{"formula": "Y2PrSr2As4Br", "sg": "P6_3/mmc, No. 194", "xc": "r2SCAN+rVV10", "density [g/cm³]": 5.17, "energy relative to competing phases [meV per atom]": 32}
{"formula": "cinnabar HgTe", "sg": "P3121", "xc": "DFT-r2SCAN", "density [g/cm³]": 8.32, "energy relative to competing phases [meV per atom]": 34, "energy of cohesion [eV/atom]": 1.53, "experiment": "HgTe (F-43m): cohesive energy = 295 kJ/mol, or 1.53 eV per atom (heats of formation); HgTe (zincblende, F-43m): density = 8.12 g/cm³ (calculated from unit cell)"}
{"formula": "Sr8Be2GeSi5B4O28", "sg": "P1", "case": "no spin", "xc": "DFT-r2SCAN", "density [g/cm³]": 4.03, "energy of cohesion [eV/atom]": 6.25}
{"formula": "Re2C", "sg": "P6_3/mmc, No. 194", "xc": "DFT-r2SCAN", "density [g/cm³]": 18.48, "energy relative to competing phases [meV per atom]": -30, "energy of cohesion [eV/atom]": 7.65, "D(EF) [per eV per atom]": 0.24}
{"formula": "Cu6Rb4O5", "sg": "P-62c, No. 190", "xc": "r2SCAN+U", "density [g/cm³]": 4.69, "energy relative to competing phases [meV per atom]": 23}
{"formula": "CrGaO3", "sg": "R3c, No. 161", "xc": "DFT-r2SCAN", "density [g/cm³]": 5.81, "energy relative to competing phases [meV per atom]": 25, "energy of cohesion [eV/atom]": 5.21}
{"formula": "Bi6PoTe2", "sg": "P-3m1", "xc": "r2SCAN+D4", "density [g/cm³]": 9.08, "energy relative to competing phases [meV per atom]": 82}
{"formula": "Ag2TaNbS4", "sg": "P-6m2", "xc": "DFT-HSE06", "density [g/cm³]": 6.78, "energy relative to competing phases [meV per atom]": 2}
{"formula": "ZrSiS", "sg": "P4/nmm", "xc": "DFT-r2SCAN", "density [g/cm³]": 4.90, "energy relative to competing phases [meV per atom]": -101, "energy of cohesion [eV/atom]": 5.79, "D(EF) [per eV per atom]": 0.12, "experiment": "density = 4.96 g/cm³ (tetragonal, calculated from X-ray cell)"}
{"formula": "V2C", "sg": "Pnma, No. 62", "xc": "DFT-r2SCAN", "density [g/cm³]": 5.85, "energy relative to competing phases [meV per atom]": -63, "energy of cohesion [eV/atom]": 6.22, "D(EF) [per eV per atom]": 0.27, "experiment": "V2C (hexagonal close-packed, P63/mmc): density = 5.665 g/cm³"}
{"formula": "ordered In0.25Al0.75As", "sg": "Pmn2_1, No. 31", "xc": "r2SCAN+rVV10", "density [g/cm³]": 4.30, "energy relative to competing phases [meV per atom]": 7, "energy of cohesion [eV/atom]": 3.80}
{"formula": "TiMgLi2O4", "sg": "Pc, No. 7", "xc": "DFT-r2SCAN", "density [g/cm³]": 2.79, "energy relative to competing phases [meV per atom]": 50, "energy of cohesion [eV/atom]": 5.46}
{"formula": "Zn8N8H16ClF7", "sg": "P1, No. 1", "xc": "DFT-r2SCAN", "density [g/cm³]": 2.76, "energy relative to competing phases [meV per atom]": 32, "energy of cohesion [eV/atom]": 3.34}
{"formula": "Ir2Mg3", "sg": "I4/mmm, No. 139", "xc": "DFT-PBEsol", "density [g/cm³]": 9.74, "energy relative to competing phases [meV per atom]": 76, "D(EF) [per eV per atom]": 0.36}
{"formula": "Cd2MgPrCsS5", "sg": "P3m1, No. 156", "xc": "DFT-r2SCAN", "density [g/cm³]": 4.15, "energy relative to competing phases [meV per atom]": 26}
{"formula": "BiMg2KSe", "sg": "P2_1/c, No. 14", "xc": "r2SCAN+rVV10", "density [g/cm³]": 4.20, "energy relative to competing phases [meV per atom]": 77, "energy of cohesion [eV/atom]": 2.85}